DFT results

Calculations on the Al_In defect in bixbyite indium oxide [Ia3̄] (charge +1, spin 1/2, on the In site with 6 O at a mean 2.19 Å, about C2 symmetry, nucleus: In with 6 O at 2.12 to 2.34 Å, 2.34 Å from the atom with the most spin, mean of 2 alike) with r2SCAN on HSE06 geometries (remark: the isotropic part lacks core polarization) yield a ¹¹⁵In isotropic hyperfine constant of -36.6 MHz and an axial hyperfine parameter b for indium-115 (with A∥ = a + 2b) of -1.62 MHz.

Calculations on the Hᵢ–v_In center in InGaZnO₄ (IGZO) [P2/m] (Ga and Zn ordered in rows, charge -1, spin 1/2, on the In site with 6 O at a mean 2.19 Å, about Cs symmetry, nucleus: In with 6 O at 2.10 to 2.27 Å, 2.23 Å from the atom with the most spin, mean of 2 alike) with DFT-HSE06 (remark: the isotropic part lacks core polarization) yield a ¹¹⁵In isotropic hyperfine constant of -77.4 MHz and an axial hyperfine parameter b for indium-115 (with A∥ = a + 2b) of -2.14 MHz.